Calculated properties

Si(001) with an overlayer of SiO2, Si dangling bond (backed by three Si, a model of the Pb1 centre) with added O (charge 0; spin moment 1 μB; 0.6 Å into the Si from the interface; nearest its centre are O at 0.8 Å, Si at 0.8 Å and Si at 2.3 Å) in a stack
functional: PBEsol on HSE06 geometries
remark: atoms' shifts narrowly missed their lab check; one small model of the interface; the defect has rebonded away from its first site
initial-state shift in the 2p binding energy of one silicon atom caused by the defect centered 0.8 Å away: 0.53 eV
initial-state shift in the 2p binding energy of one silicon atom caused by the defect centered 2.3 Å away: 0.43 eV
initial-state shift in the 2p binding energy of one silicon atom caused by the defect centered 2.7 Å away: -0.10 eV
initial-state shift in the 2p binding energy of one silicon atom caused by the defect centered 2.8 Å away: -0.05 eV
change in O 1s binding energy on introducing the defect (initial-state model, 2-atom average at 3.5 Å from the defect centre): 0.01 eV
initial-state shift in the 1s binding energy of one oxygen atom caused by the defect centered 3.6 Å away: 0.04 eV

SiO2 on the {0001} faces of 4H-SiC, Si on C's site (charge +1; spin moment 1 μB; 0.4 Å into the 4H-SiC from the interface at the C face (000-1) of 4H-SiC; nearest its centre are Si at 0.0 Å, Si at 2.2 Å and Si at 2.2 Å) in a stack
functional: PBEsol on HSE06 geometries
remark: atoms' shifts narrowly missed their lab check; one small model of the interface
initial-state Si 2p BE shift due to the defect for the atom with the lower of 2 distinct values 2.2 Å from its center: 0.03 eV
change in Si 2p binding energy on introducing the defect (initial-state model, single atom, higher in value of 2 kinds of site 2.2 Å from the defect centre): 0.38 eV
initial-state Si 2p BE shift due to the defect for the atom with the lower of 2 distinct values 2.3 Å from its center: 0.22 eV
change in Si 2p binding energy on introducing the defect (initial-state model, single atom, higher in value of 2 kinds of site 2.3 Å from the defect centre): 0.37 eV
initial-state O 1s BE shift due to the defect for the atom with the lower of 2 distinct values 3.0 Å from its center: 0.41 eV
change in O 1s binding energy on introducing the defect (initial-state model, single atom, higher in value of 2 kinds of site 3.0 Å from the defect centre): 0.58 eV

SiO2 on Si0.75Ge0.25(001) pseudomorphic to Si, Si vacancy (charge 0; 2.0 Å into the Si0.75Ge0.25 from the interface; nearest its centre are Si at 0.8 Å, Si at 2.2 Å and Si at 2.3 Å) in a stack
functional: PBEsol on HSE06 geometries
remark: atoms' shifts narrowly missed their lab check; one small model of the interface; the alloy is an ordered stand-in; atoms move off their sites
initial-state shift in the 2p binding energy of one silicon atom caused by the defect centered 0.8 Å away: -0.35 eV
initial-state shift in the 2p binding energy of one silicon atom caused by the defect centered 2.2 Å away: 0.35 eV
initial-state Si 2p BE shift due to the defect for the atom with the lower of 2 distinct values 2.3 Å from its center: -0.03 eV
change in Si 2p binding energy on introducing the defect (initial-state model, single atom, higher in value of 2 kinds of site 2.3 Å from the defect centre): 0.26 eV
initial-state O 1s BE shift due to the defect for the atom with the lower of 2 distinct values 3.0 Å from its center: -0.10 eV
change in O 1s binding energy on introducing the defect (initial-state model, single atom, higher in value of 2 kinds of site 3.0 Å from the defect centre): -0.03 eV

amorphous Al2O3 on amorphous SiO2, O vacancy (charge 0; 2.9 Å into the amorphous SiO2 from the interface; nearest its centre are Si at 1.2 Å, Si at 1.3 Å and O at 2.3 Å) in a stack
functional: PBEsol on HSE06 geometries
remark: atoms' shifts narrowly missed their lab check; one small model of the interface
initial-state shift in the 2p binding energy of one silicon atom caused by the defect centered 1.2 Å away: 0.15 eV
initial-state shift in the 2p binding energy of one silicon atom caused by the defect centered 1.3 Å away: 0.25 eV
initial-state O 1s core-level shift (CLS) in binding energy due to the defect for a single atom at 2.3 Å from its centre (3rd highest in value of 3 inequivalent sites there): 0.05 eV
change in O 1s binding energy on introducing the defect (initial-state model, single-atom value, 2nd highest among 3 kinds of site 2.3 Å from the defect centre): 0.25 eV
defect-induced initial-state O 1s binding-energy shift for one atom 2.3 Å from the defect center (highest value among 3 site types at that distance): 0.38 eV
initial-state shift in the 1s binding energy of one oxygen atom caused by the defect centered 2.4 Å away: 0.31 eV